Fm-3m PbS(100) on P-4m2 AlInAs2(100) [zincblende (110)], fit 4 by r²SCAN+rVV10 -> work of separation 0.629 J/m², shortest distance across 2.27 Å, interface dipole -1.31 eV
TiN(100) (Fm-3m)/Fe(100) (Im-3m) stack by r²SCAN+rVV10 -> work of separation 3.76 J/m², shortest distance across 2.01 Å, contact potential -0.993 eV
Zr<sub>3</sub>Te(100) (I-4)/LiF(100) (Fm-3m) stack by r²SCAN+rVV10 (remark: this method failed a lab check: work of separation) -> work of separation 0.495 J/m²
TiO<sub>2</sub>(101) (I4<sub>1</sub>/amd)/La<sub>2</sub>Hf<sub>2</sub>O<sub>7</sub>(110) (Fd-3m) stack by r²SCAN+rVV10 -> work of separation 1.15 J/m², shortest distance across 1.86 Å, interface dipole 1.66 eV
PtIn<sub>2</sub>(111) (Fm-3m)/ZnSe(110) (F-43m) stack by r²SCAN+rVV10 (remark: this method failed a lab check: work of separation) -> work of separation 0.697 J/m²
YPO<sub>4</sub>(110) (I4<sub>1</sub>/amd)/HfSiO<sub>4</sub>(110) (I4<sub>1</sub>/amd) stack, coincidence cell 2 by r²SCAN+rVV10 -> work of separation 2.84 J/m², shortest distance across 2.20 Å, interface dipole -0.734 eV
ZrO<sub>2</sub>(100) (Pca2<sub>1</sub>)/BiVO<sub>4</sub>(010) (Pbcn) stack by r²SCAN+rVV10 -> work of separation 1.88 J/m², shortest distance across 2.30 Å, interface dipole 0.0194 eV
VRh<sub>3</sub>(100) (Pm-3m)/SrTiO<sub>3</sub>(100) (Pm-3m) stack by r²SCAN+rVV10 (remark: this method failed a lab check: work of separation) -> work of separation 3.45 J/m²
SrO(100) (Fm-3m)/Sb<sub>2</sub>S<sub>3</sub>(100) (Pnma) stack by r²SCAN+rVV10 -> work of separation 0.453 J/m², shortest distance across 2.01 Å, interface dipole -1.52 eV
LiF(100) (Fm-3m)/RbO(011) (Immm) stack by r²SCAN+rVV10 -> work of separation 0.190 J/m², shortest distance across 2.95 Å, interface dipole 0.108 eV
MoO<sub>2</sub>(010) (P2<sub>1</sub>/c)/BiGaO<sub>3</sub>(010) (Pcca) stack by r²SCAN+rVV10 (remark: this method failed a lab check: work of separation) -> work of separation 0.192 J/m²
ZnSe(110) (F-43m)/V<sub>2</sub>Se<sub>9</sub>(110) (C2/c) stack by r²SCAN+rVV10 -> work of separation 0.294 J/m², shortest distance across 2.44 Å, interface dipole 0.384 eV
Au(100) (Fm-3m)/AgAuF<sub>4</sub>(101) (I4/mcm) stack by r²SCAN+rVV10 (remark: this method failed a lab check: work of separation) -> work of separation 1.17 J/m²
P42/m La2Pd2O5(100) on I-42d CuBS2(101) by r²SCAN+rVV10 -> work of separation 1.03 J/m², shortest distance across 1.35 Å, interface dipole -1.43 eV
F-43m InAs(110) on R32 Ga7Te10(01-12) by r²SCAN+rVV10 -> work of separation 0.580 J/m², shortest distance across 2.41 Å, interface dipole -0.213 eV
Mo(110) in contact with Al-ended Ti<sub>3</sub>AlC<sub>2</sub>(0001) by r²SCAN+rVV10 -> work of separation 4.16 J/m², work of adhesion (at most twice the metal's surface energy) 4.16 J/m², contact angle 76.4 degrees, spacing 2.19 Å
VB<sub>2</sub>(10-12) (P6/mmm)/TiN(100) (Fm-3m) stack by r²SCAN+rVV10 -> work of separation 3.49 J/m², shortest distance across 1.97 Å, contact potential 1.05 eV
Ru<sub>5</sub>Si<sub>3</sub>(010) (Pbam)/NbBO<sub>4</sub>(100) (I4<sub>1</sub>/amd) stack by r²SCAN+rVV10 (remark: this method failed a lab check: work of separation) -> work of separation 1.92 J/m²
ZrO<sub>2</sub>(100) (P4<sub>2</sub>/nmc)/Cu<sub>2</sub>ZnSnS<sub>4</sub>(100) (I-4) stack by r²SCAN+rVV10 -> work of separation 0.491 J/m², shortest distance across 1.67 Å, interface dipole -1.32 eV
Tm<sub>2</sub>O<sub>3</sub>(110) (Ia-3)/LaAlO<sub>3</sub>(110) (Pm-3m) stack by r²SCAN+rVV10 -> work of separation 1.78 J/m², shortest distance across 2.15 Å, interface dipole -0.906 eV
AlAs(110) (F-43m)/MgTe<sub>2</sub>(110) (Pa-3) stack by r²SCAN+rVV10 -> work of separation 0.804 J/m², shortest distance across 2.71 Å, interface dipole 0.159 eV
Ir(001) in contact with Ca-ended CaZrO<sub>3</sub>(010) by r²SCAN+rVV10 (remark: this method failed a lab check: a work of adhesion's change between two substrates) -> work of separation 1.49 J/m², work of adhesion (at most twice the metal's surface energy) 1.49 J/m², contact angle 126 degrees
BaCu<sub>2</sub>O<sub>2</sub>(001) (I4<sub>1</sub>/amd)/GaP(110) (F-43m) stack by r²SCAN+rVV10 -> work of separation 1.06 J/m², shortest distance across 1.88 Å, interface dipole -1.72 eV
Cmc21 BaZnF4(010) on P63/mmc InGaO3(11-20) by r²SCAN+rVV10 -> work of separation 0.777 J/m², shortest distance across 2.16 Å, interface dipole -0.141 eV